First-principles data

[DFT (LDA)] polar orthorhombic (Pca21) Hf0.5Zr0.5O2 with Ba on 6.25% of the cation sites and Nb on 12.5% of the cation sites, zero stress, single Hf13Zr13Nb4Ba2O64 SQS, single domain, axis 1 ∥ long axis, axis 3 ∥ P (fluorite reference) (remark: not checked against measurements): elastic tensor component C44 = 84 GPa, elastic tensor component C55 = 85 GPa, elastic tensor component C66 = 112 GPa
[DFT-PBEsol] polar orthorhombic (Pca21) HfO2 with Sr on 3.12% of the cation sites and Nb on 6.25% of the cation sites, zero stress, single Hf29Nb2SrO64 SQS, single domain, axis 1 ∥ long axis, axis 3 ∥ P (fluorite reference) (remark: not checked against measurements): elastic tensor component C44 = 87 GPa, elastic tensor component C55 = 87 GPa, elastic tensor component C66 = 127 GPa
[DFT-PBEsol] polar o-HfO2 with 18.8% of the cations replaced by Ho and 4.69% of the O sites left vacant as compensation, zero stress, single Hf26Ho6O61 SQS, single domain, axis 1 ∥ long axis, axis 3 ∥ P (fluorite reference) (remark: not checked against measurements; the polar phase is strongly distorted): elastic tensor component C44 = 70 GPa, elastic tensor component C55 = 56 GPa, elastic tensor component C66 = 79 GPa
[DFT (r2SCAN)] polar orthorhombic (Pca21) HfO2 with Ba on 3.12% of the cation sites and Ta on 6.25% of the cation sites, zero stress, single Hf29Ta2BaO64 SQS, single domain, axis 1 ∥ long axis, axis 3 ∥ P (fluorite reference) (remark: not checked against measurements): elastic tensor component C44 = 91 GPa, elastic tensor component C55 = 86 GPa, elastic tensor component C66 = 126 GPa
[DFT (r2SCAN)] polar orthorhombic (Pca21) ZrO2 with Ho on 18.8% of the cation sites and compensating vacancies on 4.69% of the O sites, stress-free, one quasi-random Zr26Ho6O61 cell, single domain, axis 1 the long one and 3 along the polarization as counted from fluorite (remark: not checked against measurements; the polar phase is strongly distorted; a more distorted form of the stress-free polar phase is lower): elastic tensor component C44 = 63 GPa, elastic tensor component C55 = 53 GPa, elastic tensor component C66 = 73 GPa
[hybrid DFT (HSE06)] polar orthorhombic (Pca21) Hf0.5Zr0.5O2 with S on 1.56% of the anion sites, stress-free, one quasi-random Hf16Zr16O63S cell, single domain, axis 1 the long one and 3 along the polarization as counted from fluorite (remark: not checked against measurements): elastic tensor component C44 = 91 GPa, elastic tensor component C55 = 86 GPa, elastic tensor component C66 = 125 GPa
[DFT (LDA)] polar orthorhombic (Pca21) ZrO2 with Sc on 12.5% of the cation sites and compensating vacancies on 3.12% of the O sites, (001) film at 0% biaxial strain, one quasi-random Zr28Sc4O62 cell, single domain, axis 1 the long one and 3 along the polarization as counted from fluorite (remark: not checked against measurements; the polar phase is strongly distorted): elastic tensor component C44 = 59 GPa, elastic tensor component C55 = 53 GPa, elastic tensor component C66 = 83 GPa
[DFT-PBEsol] polar o-Hf0.75Zr0.25O2 with 12.5% of the cations replaced by Sc and 3.12% of the O sites left vacant as compensation, zero stress, single Hf21Zr7Sc4O62 SQS, single domain, axis 1 ∥ long axis, axis 3 ∥ P (fluorite reference) (remark: not checked against measurements): elastic tensor component C44 = 66 GPa, elastic tensor component C55 = 59 GPa, elastic tensor component C66 = 90 GPa
[hybrid DFT (HSE06)] polar orthorhombic (Pca21) Hf0.5Zr0.5O2 with Ge on 3.12% of the cation sites and Ce on 3.12% of the cation sites, zero stress, single Hf15Zr15GeCeO64 SQS, single domain, axis 1 ∥ long axis, axis 3 ∥ P (fluorite reference) (remark: not checked against measurements): elastic tensor component C44 = 87 GPa, elastic tensor component C55 = 74 GPa, elastic tensor component C66 = 114 GPa
[hybrid DFT (HSE06)] polar o-Hf0.5Zr0.5O2 co-doped with cation-site Sc (3.12%) and anion-site H (1.56%), zero stress, single Zr16Hf15ScO63H SQS, single domain, axis 1 ∥ long axis, axis 3 ∥ P (fluorite reference) (remark: not checked against measurements): elastic tensor component C44 = 92 GPa, elastic tensor component C55 = 86 GPa, elastic tensor component C66 = 126 GPa
[DFT (r2SCAN)] polar orthorhombic (Pca21) HfO2 with La on 6.25% of the cation sites and H on 3.12% of the anion sites, stress-free, one quasi-random Hf30La2O62H2 cell, single domain, axis 1 the long one and 3 along the polarization as counted from fluorite (remark: not checked against measurements): elastic tensor component C44 = 93 GPa, elastic tensor component C55 = 83 GPa, elastic tensor component C66 = 121 GPa
[r2SCAN+rVV10] polar o-HfO2 with 6.25% of the cations replaced by Ag and 4.69% of the O sites left vacant as compensation, zero stress, single Hf30Ag2O61 SQS, single domain, axis 1 ∥ long axis, axis 3 ∥ P (fluorite reference) (remark: not checked against measurements): elastic tensor component C44 = 70 GPa, elastic tensor component C55 = 67 GPa, elastic tensor component C66 = 93 GPa
[DFT-PBEsol] polar orthorhombic (Pca21) Hf0.5Zr0.5O2 with Ho on 18.8% of the cation sites and compensating vacancies on 4.69% of the O sites, stress-free, one quasi-random Hf13Zr13Ho6O61 cell, single domain, axis 1 the long one and 3 along the polarization as counted from fluorite (remark: not checked against measurements; the polar phase is strongly distorted; a more distorted form of the stress-free polar phase is lower): elastic tensor component C44 = 46 GPa, elastic tensor component C55 = 63 GPa, elastic tensor component C66 = 75 GPa
[DFT (r2SCAN)] polar o-HfO2 co-doped with cation-site Y (3.12%) and anion-site H (1.56%), zero stress, single Hf31YO63H SQS, single domain, axis 1 ∥ long axis, axis 3 ∥ P (fluorite reference) (remark: not checked against measurements): elastic tensor component C44 = 95 GPa, elastic tensor component C55 = 90 GPa, elastic tensor component C66 = 132 GPa